Computed values

According to AFQMC on cohesion (against r2SCAN+rVV10), rhombohedral NaMoAsS (R3m, rhombohedral) has a correction by AFQMC to the cohesive energy of 0.16 eV per atom.

At the AFQMC on cohesion (against r2SCAN) level, trigonal Zn2Be3O3Te2 (P321, trigonal) shows a correction by AFQMC to the cohesive energy of -0.11 eV per atom.